First-principles data

LAK gives Y on Hf's site in a stack of amorphous HfO2 between TiN(001) electrodes with 5.2 more O per nm² (2.8 Å from the electrode's outer plane at interface 1, at a site bonded to 1 N + 7 O, 8.6×10¹³ per cm²) (remark: one site in one model; not checked against measurements) a formation energy at the electrode's Fermi level against hcp Y and hcp Hf of -0.09 eV.
r2SCAN gives Si on Ti's site in a stack of amorphous HfO2 and amorphous SiO2 between TiN(001) electrodes with 1.7 more O per nm² (in the electrode's outer plane at interface 1 (with the amorphous HfO2), at a site bonded to 5 N + 1 O, 8.6×10¹³ per cm²) (remark: one site in one model; not checked against measurements) a formation energy with electrons exchanged at the electrode Fermi level and atoms exchanged with silicon and hcp titanium of 3.62 eV.